First-principles data

Calculations on rhombohedral InCd2SbO6 (space group R3) (+2.25% [0001] uniaxial strain, lateral dimensions fixed) with MACE-MPA-0 (machine-learned potential) yield an energy relative to the unstrained cell of 3.432 meV/atom and a uniaxial stress, positive in tension of 3.702 GPa. Calculations on cubic IrCr2 (space group Fd-3m) with MACE-MPA-0 (machine-learned potential) yield a formation energy of -0.10 eV/atom. Calculations on monoclinic Pb2Ir (space group C2/m) with r²SCAN yield a mean distance from the Pb site to its first shell of neighbours of 3.057 Å. Calculations on TaVSSe3 (space group P3m1) with rev-vdW-DF2 yield a magnetic moment of 0.07 μB/atom. Calculations on triclinic C8H10N14O4 (space group P-1) ((001) biaxial strain, ε = +1%) with rVV10 (remark: doubtful) yield an electron effective mass of 4.67 m_e. Calculations on triclinic ordered Li2Si0.5Ge0.5S3 (space group P1) with DD-PBE0 yield a computed smallest direct gap of 4.390 eV. With BEEF-vdW, we obtain for cubic ZrTlAg3S4 (space group P-43m) a lowest optical phonon at the zone centre (negative if imaginary) of 29.47 cm⁻¹. With r²SCAN+rVV10, we obtain for triclinic C26H8Br2F14N2O4 (space group P-1) (at p = 1 GPa) (remark: doubtful) a hole mass (harmonic mean over directions) of 4.712 m_e. With rev-vdW-DF2, we obtain for tetragonal Al3PtIr2 (space group P4/mmm) a computed band gap of 0.00 eV. Calculations on triclinic ordered Zn0.4Cd0.6Se0.1S0.1Te0.8 (space group P1) ((001) biaxial strain, ε = -0.5%) with r²SCAN yield a volume of 30.6 Å³/atom. Calculations on orthorhombic ordered Ba0.5Sr0.5ZrO3 (space group Amm2) ((100) biaxial strain, ε = +1%) with HSE06@PBE yield a computed band gap of 5.16 eV. With PBEsol+SOC, we obtain for Fe2Te3 (space group R-3) a magnetic moment of 0.43 μB/atom. Calculations on rhombohedral Co3Sr (space group R-3m) with PBEsol+SOC yield a density of states within about 0.2 eV of the Fermi level of 1.021 states/eV per atom, a largest spin moment on one atom of 1.496 μB and a largest orbital moment on one atom, in size of 0.059 μB. Calculations on tetragonal Ru4MoHf5 (space group P4/mmm) with HISS yield a computed band gap of 0.00 eV. With mBEEF, we obtain for monoclinic ordered Mg0.5Zn0.5SiP2O8 (space group C2/m) a computed band gap of 5.24 eV. Calculations on CoPtSi (space group P4/nmm) (-2.25% uniaxial strain along [001]) with GGA-PBEsol yield a volume of 12.4 Å³/atom.